First-principles data

When the etch step (*Si)SiCl3 + *Ge-Cl → *Si-*Ge + SiCl4(g), where the two that stay were already bonded before the step (SiCl4 leaving, with a neighbour's Cl; once the site has reacted with 2 Cl2) on (100)-oriented Si0.5Ge0.5 with a 2×1 surface whose dimer atoms each carry one Cl (starting coordination of the Si site: 3 Cl at 2.05, 2.05, 2.06 Å + 1 Si at 2.46 Å, scissile bond 2.46 Å, A_cell = 1.22 nm²) is calculated with rev-vdW-DF2//r2SCAN+rVV10 (remark: r2SCAN+rVV10 missed its lab check on barriers; includes the strain of a crowded layer; may include the relief of strain in an etched pit; one random arrangement of the alloy), the transition-state energy relative to the adsorbed products is 1.24 eV.
We ran r2SCAN+rVV10 on the reaction HfCl4 → HfCl3* + Cl* (dissociative adsorption) on bare α-quartz SiO2(0001), closed by siloxane bridges (surface supercell of 1.44 nm²) (remark: this method missed its lab check on barriers; a lower path may exist; another bond may react more easily; may be largely strain; the saddle may be that of another motion) and found that its reverse barrier is 0.56 eV.
When the reaction Ge2H6(g) → GeH3* + GeH3* (dissociative adsorption) at the two atoms of one dimer (bare Si and bare Si) on otherwise H-covered Si0.75Ge0.25(001)-2×1 (2.41 nm² cell) is calculated with HSE06-D3(BJ)//r2SCAN+rVV10 (remark: r2SCAN+rVV10 missed its lab check on barriers; a lower path may exist; a structure isn't fully relaxed; one random arrangement of the alloy; other bonds change too; the product isn't quite the equation's), the reverse barrier is 1.69 eV.
We ran r2SCAN+rVV10 on the reaction CH4(g) → CH3* + H* (dissociative adsorption; CH3 goes to the In rest atom and H to the In adatom) at an adatom and the nearest rest atom (bare In and bare In) on bare InN(0001)-2×2 surface with In adatoms (surface supercell of 1.30 nm²) (remark: this method missed its lab check on barriers; its electronic state is in doubt; the path was followed in a higher electronic state) and found that its reverse barrier is 1.78 eV.
When an O vacancy near the interface of SiO2 on polar 4H-SiC surfaces (3.1 Å into the amorphous SiO2 from interface 1, the Si face, (0001), of 4H-SiC against SiO2, total charge 0, reaction: Si-Si + a free H atom → Si• + H-Si, or a bridge of H) is calculated with RPBE (remark: one path at one site in one model; not checked against measurements), the reverse barrier is 1.72 eV.
We ran ωB97M-V//r2SCAN+rVV10 with a CCSD(T) cluster correction on the etch step (*N)2(*NH)Si(NH2) + HF(g) → (*N)(*NH)SiF(NH2) + *NH (HF breaking the Si-N back bond (to *N), with a neighbouring group of the surface as the proton's relay) on β-Si3N4(0001) terminated with 6.0 NH2/nm² and 6.0 NH/nm² (cell area 1.50 nm²) (remark: r2SCAN+rVV10 missed its lab check on barriers) and found that its reverse barrier is 1.62 eV.
We ran RPBE//r2SCAN+rVV10 on the etch step COF2(g) → COF (on 1 Al and 1 O) + F (on 1 Al), with the surface's O-Al parted (COF2 breaking its C-F bond) on Al2O3 (amorphous, clean surface) (in-plane cell area of 1.11 nm²) (remark: not checked against measurements; one patch of a glass that a learned potential made; the path starts from an adduct; the saddle covers only a later part of the step; the saddle covers only part of the step) and found that its reverse barrier is 0.21 eV.
We ran HSE06-D3(BJ)//r2SCAN+rVV10 on the etch step *HfF4 + *O + HF(g) + HF(g) → *HfF4-F + *O-H + HF(g) (HF splitting its H-F bond over HfF4 and O, with a second HF as the proton's relay) on fluorinated m-HfO2(-111) with 18.3 F/nm² (site with one Hf atom initially bonded to three O (1.96, 1.98, 2.22 Å) and four F (2.01, 2.05, 2.14, 2.34 Å), 1.31 nm² surface cell) (remark: not checked against measurements; the product is barely a minimum; the surface is metastable, as it has a lower form) and found that its ETS − E_products(ads) is 0.03 eV.